According to transition-state theory on r2SCAN+rVV10, the reaction O-H* + Ru(tmm)(CO)3 → O-Ru(CO)3(tmm·H)* (Ru(tmm)(CO)3 = tricarbonyl(trimethylenemethane)ruthenium) at a full inhibitor layer of pyridine (bound by pyridine + H* → C5H6N*; 1.4 per nm²) on a-TiO2 (4.1 OH/nm²) (at a gas pressure of 10 Pa, in a 1.46 nm² simulation cell) (remark: not checked against measurements; a higher saddle may lie on the way; an unconfirmed saddle; one patch of a glass that a learned potential made; the reference layer relaxed to a lower form; with estimated vibrations) has an Arrhenius activation energy Ea with the adsorbed state as initial state, T = 250 °C of 0.99 eV, a log10 of the pre-exponential factor for the reaction from the adsorbed state in s⁻¹ at 250 °C of 13.4, a log10 of the rate constant from the adsorbed state in s⁻¹ at 250 °C of 3.9, a log10 of the reverse rate constant in s⁻¹ at 250 °C of 6.8 and a log10(forward TOF / s⁻¹) at 250 °C, without the back reaction of -3.4. At the scalar-relativistic MP2 level, an isolated pair of neutral V and As atoms (lowest electronic state found, relative to the separate atoms) (remark: not checked against measurements) shows an energy relative to the separated atoms at R = 1.2 Å of 41.61 eV, an energy relative to the separated atoms at R = 1.3 Å of 25.88 eV, an energy relative to the separated atoms at R = 1.4 Å of 15.96 eV, an energy relative to the separated atoms at R = 1.5 Å of 9.178 eV, an energy relative to the separated atoms at R = 1.6 Å of 4.567 eV and an energy relative to the separated atoms at R = 1.8 Å of 0.133 eV. According to r2SCAN+rVV10, acetic acid adsorbed on fluorinated bixbyite In2O3(111), with 3.4 bridging F per nm² (intact molecule, surface coverage 0.56 nm^-2) has a Q_Bader(adsorbate), net of 0.00 e and a ΔE_vac on adsorption of -0.33 eV. At the ωB97M-V//r2SCAN+rVV10 level, SiH4-adsorbed hydroxylated m-ZrO2 (-111) surface, 4.5 bridging OH groups/nm² (intact molecule, surface coverage 0.75 nm^-2) (remark: not checked against measurements; a bond of the surface opens) shows an adsorption energy (negative if bound) of -0.77 eV. At the PBEsol at r2SCAN's lattice level, interstitial H next to interstitial H in HfO2 (Pca21) (charge 0, C1 symmetry, local vibrational mode: the 3rd highest of 4, mainly a rattling of the whole H2 molecule) shows a harmonic wavenumber ν̃ of 963 cm⁻¹. According to DFT-r2SCAN, an O atom (bonded to 3 Ga; 2.91 Å from the defect) at an O vacancy (charge 0; the missing O was bonded to 3 Ga; nearest metals Ga at 1.4 Å, Ga at 1.5 Å, Ga at 2.3 Å, Ga at 3.2 Å and Ga at 3.6 Å) in amorphous Ga2O3 (remark: not checked against measurements; a learned potential made the glass; with the core hole its sign may differ) has an initial-state oxygen 1s core-electron binding energy minus its mean value in the film without defects of -1.10 eV and an initial-state contribution to the O 1s binding energy shift, referenced to the same atom with no defect present of -0.51 eV. According to RPBE, Ir self-diffusion along the Σ5 (310)[001] symmetric tilt grain boundary in fcc Ir (remark: the same calculation in r2SCAN missed its lab check) has a diffusion barrier of the Ir vacancy along [001] of 1.23 eV, a diffusion barrier of the Ir vacancy along [1-30] of 1.34 eV, a migration energy of the Ir self-interstitial atom (SIA) in the [001] direction of 0.41 eV and a migration energy of the Ir self-interstitial atom (SIA) in the [1-30] direction of 0.34 eV. At the r2SCAN-D4//ωB97X-D3(BJ) level, Cl atom loss from gaseous AlCl(OSiH3) to form Al(OSiH3) (remark: not checked against measurements) shows a BDE(0 K) of 3.28 eV. According to DFT-PBEsol, the band of the Ge-H stretch of GeH bonded to Ge and two Si (one mode per cell) at the reacting site after the step AsH3(g) → AsH2* + H* (at the two atoms of one dimer (bare Ge and bare Ge)) on Si (001) (2×1 phase, H-capped elsewhere) (2.4 nm² surface cell) (remark: the product may have lower forms) has a ⟨d⟩ of the stretching bonds of 1.547 angstrom. According to r2SCAN+rVV10 with PBEsol's Born charges and ε∞, Al-substituted rutile TiO2 with interstitial hydrogen (8-f.u. supercell, 1 Al_Ti, 1 H_i) (fully strained single-domain (101) epilayer on SnO2, lowest-energy configuration sampled, SG P1, axes as in ideal rutile, at 0 K and constant strain) (remark: this method missed its lab check; for one orientation of the dopants; the cell is polar, so this may be a frozen ferroelectric's response; undoped rutile TiO2 comes out much too soft) has a min. principal dielectric constant (static) of 35.8, a middle eigenvalue of ε_static of 69.7 and a static dielectric constant κ along the highest-permittivity principal axis of 141. According to DFT-PBEsol, a single ruthenium adatom on the (111) surface of copper with quarter-monolayer iodine coverage (remark: the same calculation in r2SCAN+rVV10 missed its lab check on metal adatoms; the adatom is metastable, as it's lower once it enters or rearranges the surface; functionals disagree on its spin; the added element's arrangement is assumed) has an adatom binding energy relative to the free atom (negative = bound) of -5.161 eV. According to HSE06 on r2SCAN geometries, an O atom (bonded to 1 In and 2 Ga; 3.02 Å from the defect) at an O vacancy (charge 0; the missing O was bonded to 2 In and 1 Ga; nearest metals In at 1.9 Å, In at 1.9 Å, Ga at 3.0 Å, In at 3.1 Å and Ga at 3.5 Å) in amorphous-phase InGaZnO4 (remark: such values missed their lab check; a learned potential made the glass) has a ¹⁷O quadrupole coupling constant (C_Q) of 5.81 MHz. According to ωB97M-V//ωB97X-D3(BJ), the electron-induced breakup of a free PbOCl2 molecule into structurally rearranged PbOCl⁺, a neutral chlorine atom and 2 outgoing electrons (remark: not checked against measurements) has a thermochemical threshold at 0 K of 9.89 eV. According to r2SCAN+rVV10, butanoic acid adsorbed on clean Ru(0001) surface (surface cell area 1.01 nm²) has a non-dissociative adsorption energy (negative if bound) of -1.27 eV. At the DFT-HSE06 level, Mg on Si's site next to P on Si's site in alpha-quartz SiO2 (P3221) (charge 0, spin 1/2, about C1 symmetry, nucleus: O with 1 Si at 1.65 Å and 1 Mg at 1.99 Å, with the most spin) (remark: HSE06, which gave the structure, may spread the hole too far) shows an a_iso(¹⁷O) of -41.6 MHz, an A_dip(¹⁷O) (A∥ = A_iso + 2A_dip) of -116 MHz, an electric quadrupole interaction constant eQV_zz/h of O-17 of -12.8 MHz, a quadrupolar asymmetry parameter ηQ of 0.54, a spin-up minus spin-down electron count in the atom's Voronoi cell of 0.767 electrons and a Ns↑ − Ns↓ in the atom's PAW sphere of 0.011 electrons. According to ωB97X-D3(BJ), the transition state of the gas-phase reaction Hf(CH3O)(MeCp)2(CH3) + B(OH)(OSiH3)2 → Hf(OB(OSiH3)2)(MeCp)2(CH3) + CH3OH (singlet path; second reactant: a molecular model of boron's hydroxyl; surface modeled: silica) has a bond-forming H···O distance of 1.28 angstrom and a Mayer bond order (MBO) of the H–O bond being formed of 0.34. At the HSE06 ΔSCF level, an O atom (bonded to 2 Si at 1.63 Å with an angle of 151°; 6.0 Å from the defect's centre; 5.0 Å into the amorphous SiO2 from the interface) at interstitial H (charge +1; 4.7 Å into the amorphous SiO2 from the interface) in a stack of SiO2 on Si(001) under 1.5% biaxial tension (remark: atoms' shifts narrowly missed their lab check; one small model of the interface) shows an O 1s XPS peak shift toward higher binding energy from the average position inside the amorphous SiO2 before the defect is introduced of 0.56 eV. At the HSE06 on r2SCAN+rVV10 geometries level, the P21/c monoclinic phase of ZrO2 with Mg dopants at 3.12% of cation sites and charge-neutralizing O vacancies at 1.56% of sites (εxx = εyy = 0% referred to the polar phase's (001) plane, this phase's own lowest-energy orientation, one SQS realization, Zr31MgO63) (remark: not checked against measurements) shows a top of the occupied states relative to that of the polar orthorhombic Pca2_1 film, anion-aligned of -0.09 eV and a ΔE_CBM vs polar Pca21 film (anion alignment) of -0.07 eV. According to PBE0-D3(BJ)//ωB97X-D3(BJ), the gas-phase dissociative electron attachment e⁻ + guan → (CH3)2NC(N)NCH(CH3)2⁻ + iPr (parent molecule: the neutral radical of the N,N'-diisopropyl-2-dimethylamidoguanidinato ligand) (remark: not checked against measurements) has a thermochemical threshold at 0 K of 1.14 eV. At the PBEsol on rescaled r2SCAN geometries level, a freestanding 1.76-nm-thick (111)-oriented thin film of rhodium metal (No. 225) (8 atomic planes, ordered array of 8 F adatoms per nm² on the upper surface, at 300 K, current flow in the [1-21] direction) (remark: not checked against measurements) shows a ballistic conductance normalised to width of 37.1 G₀/nm, an area-normalized ballistic conductance of 1.65 ×10¹⁵ S/m², a specific ballistic conductance (G/A) divided by its bulk value of 0.709 and an electrical conductivity normalized to the bulk value for the same constant relaxation time of 0.516. According to r2SCAN+rVV10, a C atom (bonded to 3 C and Ru; one of 3 alike) of intact adsorbed (2,4-dimethylpentadienyl)(ethylcyclopentadienyl)ruthenium on bare W(110) (coverage 0.88 per nm²) (remark: partly dissociated, with a bond stretched by over 18%) has a minimum C–C bond length of 1.43 angstrom, a maximum bond distance r_max(C–C) of 1.51 angstrom, a C-Ru bond distance of 2.25 angstrom and a Δz above the uppermost heavy atom of the adsorbate-free surface of 3.0 angstrom. At the r2SCAN on r2SCAN+rVV10 geometries level, intact adsorbed CF2 on clean MgO(100) surface (coverage = 0.71/nm2) (remark: at best metastable, as a reacted form is lower) shows a vacuum-level shift upon adsorption (vs. the adsorbate-free surface) of 0.54 eV. According to DFT-HSE06, Pt2Mo-type VNi2 (No. 71) (remark: not checked against measurements; this method has a lower state, which isn't used) has a total Fermi surface area, summed over both spins of 46.1 Å⁻², an average carrier speed at the Fermi level of 5.47 ×10⁵ m/s and a g(EF), electronic density of states per atom at the Fermi level of 0.633 states/(eV atom). According to r2SCAN-D4/SMD//B3LYP-D4, the aqueous cleavage of the Si-O bond of Si(OH)2-O in the ring Si(OH)2O(SiH2O)4 (a cluster model of SiO2) by HF2⁻ (3 additional explicit H₂O, etchant at 1 mol L⁻¹, associative reaction path) (remark: this method missed its lab check; the change with temperature is unreliable) has a log10 k (Eyring, per bond, k in s⁻¹, 80 °C, 1 M etchant) of 5.8. According to r2SCAN+rVV10, Al-substituted rutile TiO2 with interstitial hydrogen (8-f.u. supercell, 1 Al_Ti, 1 H_i) (most stable structure found, P1 symmetry, (110) film epitaxially constrained to MoO2, axes referred to ideal rutile with a ≤ b) (remark: not checked against measurements; undoped rutile TiO2 comes out much too soft; includes local shifts around the defects) has a polar displacement parallel to a averaged over titanium sites of 0.050 angstrom, an average Ti polar off-centering along b of 0.026 angstrom, an average Ti polar off-centering along c of 0.032 angstrom and an ionic polarisation using formal charges of 13.6 μC cm⁻². According to rev-vdW-DF2, Zn placed in a single Ti vacancy 1.3 Å below the γ-TiAl(110) surface with Al termination (Miller indices refer to the four-atom cell) (remark: this method missed its lab check on pure metals) has a Zn_Ti defect formation energy with chemical potentials from solid Zn and solid Ti of 0.31 eV and a segregation energy relative to the equivalent site 4.2 Å below the surface (negative if this site is favored) of -0.06 eV. At the r2SCAN+rVV10 on r2SCAN geometries level, an extra Na atom in hydrogenated amorphous silicon nitride (SiN:H) with 20% H (charge +1, mean over cells) (remark: not checked against measurements; the glass is a bond-switching model; the guest binds to a flaw of the glass in some cells) shows a migration barrier over 10 Å from the lowest-energy site of 1.29 eV. At the transition-state theory on ωB97M-V//PBE0-D3(BJ) level, the gas-phase reaction POCl3 + HF → POFCl2 + HCl (remark: not checked against measurements; the barrier from the reactants' complex may be much higher) shows a log10 of the pseudo-first-order rate coefficient (s⁻¹) at 200 °C under 100 Pa of the co-reactant of -18.2, a log10 of the pseudo-first-order rate coefficient (s⁻¹) at 300 °C under 100 Pa of the co-reactant of -14.4 and a log10 of the pseudo-first-order rate coefficient (s⁻¹) at 400 °C under 100 Pa of the co-reactant of -11.8. According to r2SCAN+rVV10, wurtzite GaN co-doped with Mg (16.7% of cation sites) and Zr (16.7% of cation sites) (zero pressure, one Ga32Mg8Zr8N48 SQS, single-domain state) has a clamped-ion e33 of -0.80 C/m², an ionic contribution to the piezoelectric coefficient e33 of 2.63 C/m² and a clamped-ion elastic constant C33 of 380 GPa. At the scalar-relativistic ωB97M-V level, the Li–Nb pair (neutral atoms, isolated) (lowest electronic state found, head-on collision, vs. center-of-mass energy) (remark: not checked against measurements) shows a minimum interatomic separation R_min in a collision at 1000 eV of 0.3138 angstrom and a minimum interatomic separation R_min in a collision at 3000 eV of 0.1803 angstrom. At the r2SCAN+rVV10 level, GaEt3 adsorbed on a free monolayer of MoS2 (intact molecule, surface coverage 0.72 nm^-2) shows a d_min(Ga_ads···S_surf), nonbonded of 3.16 angstrom. According to r2SCAN+rVV10//rev-vdW-DF2, the dissociation of adsorbed SiFI3 into adsorbed SiI3 and adsorbed F on the Ru/Si-terminated (110) surface of CsCl-type RuSi (remark: not checked against measurements) has a surface reaction energy ΔE, each adsorbate in its own cell of -0.90 eV.